Simulation summary

| formula | space group | system | functional | remark | lowest optical phonon at the zone centre (negative if imaginary) [cm⁻¹] |
|---|---|---|---|---|---|
| CaKClBr₂ | Cmcm, No. 63 | - | GGA-PBEsol | - | 39.04 |
| Cu₂CeAg | P6₃/mmc, No. 194 | - | MACE-MPA-0 (machine-learned potential) | - | 50.86 |
| OsPbF₆ | R3̄m, No. 166 | - | HSE06 | - | -538.4 |
| ZrIr2Pt | P4/mmm | - | GGA-PBEsol | - | 132.4 |
| SrNa₄CS | P6̄m2, No. 187 | - | MACE-MPA-0 (machine-learned potential) | doubtful: it relaxed to a cell whose proportions differ from the given one's by over 8% | -171.2 |
| Mn₂YLaCSi₂ | Cm, No. 8 | - | PET-OMat-S (machine-learned potential) | - | 111.2 |
| LaPbN | P4/nmm, No. 129 | - | SG4 | - | 34.46 |
| AgPt₅ | Cmmm, No. 65 | - | EAM (force field) | - | 88.98 |
| xenon(II) bromide | I4/mmm, No. 139 | - | rVV10 | - | 58.45 |
| SnSi₇ | I4̄2m, No. 121 | at the lattice parameters of GeSi₇ | r²SCAN | - | 105.9 |
| Cu₂AlRh | Pmm2, No. 25 | - | GGA-PBEsol | - | 84.40 |
| Mo₈V | I4/mmm, No. 139 | - | PET-OMat-S (machine-learned potential) | - | 139.5 |
| C₁₈H₁₂ClN₃O₃ | P1̄, No. 2 | - | rVV10 | - | 22.47 |
| Ca₂GeS₃ | C2/c, No. 15 | - | SevenNet-l3i5 (machine-learned potential) | - | -65.10 |
| PbNb₂Ti | P4₂/mmc, No. 131 | - | HSE06 | - | 64.66 |
| Co₂Cr₄CAs | P3̄m1, No. 164 | - | GGA-PBEsol | - | 67.35 |
| Zn₂HgCdS₄ | Pm, No. 6 | - | SevenNet-l3i5+D3(BJ) (machine-learned potential) | - | 32.50 |
| Fe3RhSi4 | R3 | - | r²SCAN | doubtful | 133.6 |
| IrRu3Ge4 | R3 | - | PET-OMat-S (machine-learned potential) | - | 98.82 |
| SnTa₃C | Cmcm, No. 63 | - | MACE-MPA-0 (machine-learned potential) | - | 69.07 |
| In13C2 | R-3m | - | GGA-PBEsol | - | 16.83 |
| Ga₂CoTi | Cmcm, No. 63 | - | PET-OMat-S (machine-learned potential) | - | 88.44 |
| Pd₃PtGe₂Si₂ | P4mm, No. 99 | - | PET-OMat-S (machine-learned potential) | - | 64.76 |
| NbTaAs₂ | Imm2, No. 44 | biaxial ε∥ = +2.4%, (001) plane | LDA | - | 130.1 |